Simulation summary

Within r2SCAN, CsPt$_{4}$SiTe$_{2}$ in P4/mmm is found to have a shear modulus of 23 GPa and a Young's modulus of 61 GPa. Ca$_{2}$As in I4/mmm was studied in HSE06, where its calculated least direct gap equals 0.43 eV and its calculated band gap with spin-orbit coupling equals 0.41 eV. ZnMoTeO$_{6}$ in P2$_{1}$2$_{1}$2 was studied in r²SCAN+rVV10, where its bulk modulus equals 71 GPa. the beta-boron trioxide(100) surface was studied in r2SCAN, where its surface energy equals 0.81 J/m2. Measurements on B2O3 (phase not stated) find a mean surface energy of 0.096 J/m² (solid). Within r2SCAN, the NiPd(0001) surface in R-3m is found to have a surface energy of 1.18 J/m2. neodymium iridate in Fd-3m (species: H2) was studied in r2SCAN, where its energy given off on taking up H2 equals 2.10 eV per molecule and its mass that the first step takes up as H2 equals 0.77 %. Within r2SCAN, Bi4Rh6O19 in P1 is found to have a bulk modulus of 43 GPa. Within DD-RSH-CAM with spin-orbit coupling, ordered Ba$_{2.5}$Sr$_{0.5}$MgSi$_{2}$O$_{8}$ in C2 is found to have a calculated band gap of 8.35 eV. ordered Cd$_{0.5}$Zn$_{0.5}$SiP$_{2}$ in I-4 was studied in r2SCAN, where its energy of formation equals -0.33 eV/atom. K2V(PO4)2 in C2/m was studied in r²SCAN+U, where its energy of formation equals -2.54 eV/atom. Within r²SCAN+rVV10, Ge$_{11}$MoTe$_{8}$Se$_{4}$ in P3m1 is found to have a net moment of 0.17 μB/atom. CsSnIO$_{6}$ in P312 was studied in r²SCANh, where its energy of formation equals -1.12 eV/atom. Within py-sc-fermi, on r²SCAN+rVV10's energies with HSE06's band edges, Nb$_{2}$Pt$_{3}$S$_{8}$ in Pbam (put: donor, on: anion, density: saturated, kelvin: 300, level: hse06-edges) is found to have a log10 of the free electrons per cm³ at 300 K of 17.8, a log10 of the dissolved donor atoms per cm³ of 18.3 and a Fermi level at 300 K, below the conduction-band bottom of 0.09 eV. ReOsAlSi2 in I4mm was studied in r2SCAN, where its shear modulus equals 167 GPa and its Young's modulus equals 409 GPa. Al$_{3}$(NH)(NH$_{2}$)N$_{2}$ in P2$_{1}$ was studied in r2SCAN, where its bulk modulus equals 59 GPa. CaIn2S4 in R-3m was studied in HSE06+D3, where its energy of formation equals -1.17 eV/atom. Within r2SCAN, rock-salt sodium fluoride is found to have a bulk modulus of 55 GPa. In experiments on it, the bulk modulus is 46.5 GPa (NaCl structure, 298 K, adiabatic). Sr$_{2}$Ir$_{6}$TlGe$_{2}$Si$_{2}$As$_{2}$ in I4/mmm was studied in r2SCAN, where its net moment equals 0.00 μB/atom. Within PBEsol, LaZr$_{35}$ in P-6m2 is found to have a bulk modulus of 95 GPa. ZrTa$_{2}$C$_{3}$ in Fddd was studied in r2SCAN, where its net moment equals 0.00 μB/atom. Within HSE06, ordered SiSe$_{1.5}$S$_{0.5}$ in P2$_{1}$ is found to have a calculated band gap of 3.42 eV. Fe$_{2}$TcIn in P4/nmm was studied in r2SCAN, where its density equals 9.00 g/cm³, its energy above competing phases equals 131 meV/atom, its cohesive energy equals 4.40 eV/atom and its states at Fermi level equals 0.63 per eV per atom. Within r²SCAN+U, NaCrMo$_{2}$O$_{8}$ in C2/c is found to have a volume of 14.5 Å³/atom. A neutral La-site vacancy in NaCaLa$_{4}$Pt$_{6}$As$_{6}$ in P-3m1 (La-rich) was studied in r2SCAN, where its defect formation energy equals 5.54 eV. Within r2SCAN, wurtzite boron nitride is found to have a net moment of 0.00 μB/atom. Within r2SCAN, NaBaZrSbO6 in R-3 is found to have an energy of the cheapest swap of two unlike atoms of 0.29 eV. Within r2SCAN, Li$_{2}$ZnF$_{4}$ in P4$_{1}$22 is found to have a calculated least direct gap of 5.97 eV. NaSr$_{2}$Ti$_{3}$ON$_{5}$ in P4/nmm was studied in r2SCAN, where its volume equals 14.1 Å³/atom. LaRuH$_{5}$ in Immm was studied in r2SCAN, where its net moment equals 0.00 μB/atom. Within the Wannier-Mott model (on r²SCAN's masses and permittivity), gallium monoxide in Pbca (remark: by the Wannier-Mott model) is found to have a calculated binding energy of the exciton that the optical gap counts of 0.13 eV. La$_{2}$PbBi in Cmcm was studied in r²SCAN+rVV10, where its density equals 8.26 g/cm³, its energy above competing phases equals 12 meV/atom, its cohesive energy equals 4.57 eV/atom and its states at Fermi level equals 0.50 per eV per atom. Within r²SCAN with spin-orbit coupling, ΔSCF scaled to measurement, Ba$_{2}$Sc$_{2}$(B$_{2}$O$_{5}$)(BO$_{3}$)$_{2}$ in P-1 (ion: Pb2+) is found to have an energy of Pb²⁺'s A band in absorption of 4.92 eV and an energy of Pb²⁺'s emission of 3.37 eV.